First-principles data

crystal, space group, system, functional, remark, formation enthalpy [eV/atom]
Sn4Se3STe4, Cm, -, r²SCAN, doubtful: it includes the strain energy of another functional's geometry, -0.25
IrHgCl6, C2, "2D sheet, 1 layer", rev-vdW-DF2, -, -0.57
Ga5InTe3Se3, Cm, "2D sheet, 1 layer", r2SCAN+D3(BJ)+SOC, doubtful: it includes the strain energy of another functional's geometry, -0.45
Ag2GaBO4, I-4, -, GGA-PBEsol, -, -1.34